crystal & space group & theory & magnetic moment [μB/atom] \\
\hline
Y2Ni2Br & P63/mmc & PBEsol & 0.00 \\
BaLuInO4 & Pnma & r2SCAN+rVV10 & 0.00 \\
ZrNiCuAs2 & P3m1 & PBE & 0.00 \\
Ba3ScTe5 & P63/mcm & r2SCAN+rVV10 & 0.00 \\